Calculated properties

- GdNaInHg (P4/nmm): PET-OMat-S (machine-learned potential) energy of formation -0.35 eV/atom
- Li-Ni compound LiNi (#221): r2SCAN (remark: doubtful: it includes the strain energy of another functional's geometry) energy of formation 0.27 eV/atom
- TiPtS2Se2 (Pm): PBE (remark: doubtful: it includes the strain energy of another functional's geometry) energy of formation -0.76 eV/atom
- CaAuAs (P63/mmc): LDA (remark: doubtful: it includes the strain energy of another functional's geometry) energy of formation -0.91 eV/atom
- Pt-Y compound Pt<sub>2</sub>Y (#227): PET-OMat-S (machine-learned potential) energy of formation -1.11 eV/atom
- WMoSe<sub>3</sub>Te (#156): r2SCAN (remark: doubtful: it includes the strain energy of another functional's geometry) energy of formation -0.54 eV/atom
- ScInSe<sub>2</sub>Te (#160): MACE-MPA-0 (machine-learned potential) (remark: doubtful: it includes the strain energy of another functional's geometry) energy of formation -0.95 eV/atom
- Ti4CrFe2Pt (R3m): SevenNet-0 (machine-learned potential) energy of formation -0.52 eV/atom
- Pt2MnSe3 (P-3m1): LDA energy of formation -0.15 eV/atom
- tetragonal WO<sub>3</sub> (#130): revTPSS energy of formation -1.97 eV/atom; vs measured: WO3 (monoclinic, P21/c): formation enthalpy -842.7 kJ/mol, or -2.184 eV/atom (298 K)
- Na2ZnVF7 (Imma): PBE+U energy of formation -3.01 eV/atom
- iridium cobalt silicide (IrCoSi<sub>2</sub>) (#4): PBE energy of formation -0.56 eV/atom
- titanium cobalt gold phosphide (Ti<sub>2</sub>CoAuP<sub>2</sub>) (#31): PET-OMat-S (machine-learned potential) energy of formation -0.70 eV/atom
- Ir-Cu compound IrCu<sub>2</sub> (#164): WC energy of formation 0.07 eV/atom
- MgSnCSe (#160): rSCAN energy of formation 0.30 eV/atom
- barium palladium phosphide (BaPd<sub>2</sub>P<sub>2</sub>) (#139), C2/m symmetry prior to optimization: r2SCAN energy of formation -0.86 eV/atom
- Li<sub>3</sub>PS<sub>4</sub> (#31): r2SCAN energy of formation -1.10 eV/atom
- Ni-Zn-Pb compound Ni<sub>2</sub>ZnPb (#225): PET-OMat-S (machine-learned potential) energy of formation 0.10 eV/atom
- In2SeS (R3m): PBE+D3(BJ) energy of formation -0.54 eV/atom
- cadmium zinc oxide (CdZn<sub>3</sub>O<sub>4</sub>) (#1), ordering with P1 symmetry, 42% of pairs unlike: PBE (remark: doubtful: it includes the strain energy of another functional's geometry) energy of formation -1.28 eV/atom
- Li-Pb-Sn compound Li<sub>2</sub>PbSn (#123): r2SCAN (remark: doubtful: it includes the strain energy of another functional's geometry) energy of formation -0.33 eV/atom
- cadmium phosphide (CdP<sub>4</sub>) (#14): PBEsol energy of formation -0.08 eV/atom
- Ag2Bi2Se3S (Imm2): PET-MAD-S 1.6 (machine-learned potential) energy of formation -0.29 eV/atom
- Ni2CuAl3 (P4mm): PBEsol energy of formation -0.42 eV/atom